r2SCAN meta-GGA gives monoclinic Ga4NbPd4Zr3 [Cm] a ΔEf of -0.6 eV per atom. r2SCAN+D4 predicts that Cs6AgAuO2 [P-6m2] has a ΔEf of -0.8 eV per atom. r2SCAN+rVV10 predicts that tetragonal Ti4W [I4/m] has a ΔEf of 0.0 eV per atom. HSE06 hybrid DFT predicts that tetragonal AlC2Hf [P4/mmm] has a ΔEf of 0.0 eV per atom. HSE06 hybrid DFT gives orthorhombic FeW3 [Cmmm] a ΔEf of 0.1 eV per atom. MACE-MPA-0+D3(BJ) (machine-learned potential) predicts that monoclinic O6SrTa2 [C2/m] has a ΔEf of -3.2 eV per atom. PET-OMAD-S (machine-learned potential) gives YAl3Hf2N4 [Cm] (remark: doubtful: it includes the strain energy of another functional's geometry) a ΔEf of -1.1 eV per atom. MACE-MPA-0 (machine-learned potential) gives tetragonal Ag2LaY3 [P4/mmm] a ΔEf of -0.2 eV per atom. RPA@r2SCAN predicts that trigonal Al2AsGa2P3 [P3m1] has a ΔEf of -0.6 eV per atom. r2SCAN meta-GGA predicts that tetragonal AuHf2Rh [P4/mmm] has a ΔEf of -0.6 eV per atom. SCAN+rVV10 predicts that rhombohedral RaSeSrTe [R3m] has a ΔEf of -2.1 eV per atom. DFT (PBEsol) predicts that rhombohedral Pb3SSnTe3 [R3m] has a ΔEf of -0.4 eV per atom. PET-MAD-S 1.6 (machine-learned potential) predicts that Sn5PbC4Ge2 [P1] has a ΔEf of 0.7 eV per atom. r2SCAN meta-GGA gives cubic NPtV3 [Pm-3m] a ΔEf of -0.9 eV per atom. r2SCAN meta-GGA gives monoclinic Cd3HgTe6Zn2 [Cm] a ΔEf of -0.5 eV per atom. r2SCAN meta-GGA gives rhombohedral HfNb3Se6 [R-3] a ΔEf of -1.0 eV per atom. r2SCAN meta-GGA predicts that TaAlPt3 [Cmcm] has a ΔEf of -0.8 eV per atom. PET-MAD-S 1.6 (machine-learned potential) gives monoclinic Ge2Hg2P3Sb [C2] a ΔEf of 0.0 eV per atom. DFT-LDA gives trigonal Mg2O2PbS2Sr [P3m1] (remark: doubtful: it includes the strain energy of another functional's geometry) a ΔEf of -2.0 eV per atom. r2SCAN+D3(BJ) predicts that orthorhombic LaNO2Zr [I212121] has a ΔEf of -3.1 eV per atom. DFT (PBEsol) predicts that RuB [Immm] has a ΔEf of -0.3 eV per atom. DFT (PBEsol) gives Bi2TaNbO8 [C2] a ΔEf of -2.2 eV per atom. r2SCAN+D3(BJ) gives MgAl2Te4 [R-3m] a ΔEf of -0.7 eV per atom. DFT (PBEsol) predicts that MgZnCdHgSe4 [I-4] has a ΔEf of -0.7 eV per atom.